DFT results

We ran DFT (LDA) on MgScCuZn (P-43m) (remark: doubtful: it includes the strain energy of another functional's geometry) and found that its configurational energy (F-43m ordering taken as zero) is 59.06 meV atom⁻¹.
When In3AlP2Sb2 (Pm) is calculated with DFT-PBEsol, the configurational energy (Fmm2 ordering taken as zero) is 11.06 meV atom⁻¹.
We ran N12-SX on C6H4BClF3NO2 (C2/c) and found that its calculated band gap Eg is 4.96 eV.
When CsK2AsO4 (I-42m) (-0.5% uniaxial strain along [110]) is calculated with hybrid DFT (HSE06), the a-axis length is 6.400 Å, the lattice constant c is 8.054 Å, the crystallographic density Dx is 3.523 g/cm3, the average nearest-neighbor distance is 2.131 Å, the shortest Cs–neighbor distance in the first coordination shell is 3.252 Å and the distance from Cs to its farthest first-shell neighbor is 3.376 Å.
When Fe4CoNi15 (P4/mmm) (-2% uniaxial strain along [110]) is calculated with HISS, the calculated band gap Eg is 0.00 eV.
When MgPbSeTe (Pmm2) is calculated with DFT-PBEsol, the Hill-averaged shear modulus GH is 21.89 GPa, the polycrystalline Young's modulus (Hill) is 54.41 GPa, the isotropic Poisson ratio (VRH) is 0.243, the longitudinal sound velocity vl (polycrystalline) is 3.216 km s⁻¹, the polycrystalline shear wave velocity is 1.874 km s⁻¹ and the Debye characteristic temperature from elastic data is 201.0 K.
When Hg2Zn2SeTe3 (P3m1) is calculated with PET-OMat-S (machine-learned potential) (remark: without LO-TO splitting), the highest phonon wavenumber at q = 0 (without LO–TO splitting) is 176 cm-1.
We ran DFT-PBEsol on AgCuCl6 (R-3) (at 4.5 GPa) and found that its electronic density of states near the Fermi level (within about 0.2 eV) is 0.944 states/eV per atom.
We ran hybrid DFT (HSE06) on NaBiTi2O6 (NBT) (P4mm) and found that its ΔHf is -2.51 eV atom⁻¹.
When Hg3SnS4 (Pm-3m) is calculated with DFT-PBEsol, the isotropic Poisson ratio (VRH) is 0.340, the longitudinal sound velocity vl (polycrystalline) is 3.684 km s⁻¹, the polycrystalline shear wave velocity is 1.815 km s⁻¹ and the Debye characteristic temperature from elastic data is 219.9 K.
When pyrite-type GeN2 (Pa-3) is calculated with TASK, the calculated smallest direct gap is 3.889 eV.
We ran BEEF-vdW on Y3Sc3Ga2N8 (R3m) and found that its ΔHf is -1.27 eV atom⁻¹.
We ran DFT (r2SCAN) on Fe4CoNi2 (Fmm2) (+1% biaxial strain in the (001) plane) and found that its electronic density of states near the Fermi level (within about 0.2 eV) is 0.678 states/eV per atom, its spin polarisation of the electronic states near the Fermi level is -59.65 %, its highest spin moment of any atom is 2.934 μ_B, its elastic strain energy is 2.543 meV atom⁻¹ and its avg. in-plane stress (+ = tension) is 3.414 GPa.
When MgBeZn2Se4 (C2) is calculated with MACE-MPA-0 (machine-learned potential), the configurational energy (I-42m ordering taken as zero) is 5.176 meV atom⁻¹.
We ran vdW-DF2 on Cu2ZnSiTe4 (Aem2) (remark: doubtful: it includes the strain energy of another functional's geometry) and found that its ΔHf is -0.09 eV atom⁻¹.
We ran r2SCAN0 on Ba2CaTe3 (P-3m1) and found that its calculated smallest direct gap is 3.761 eV.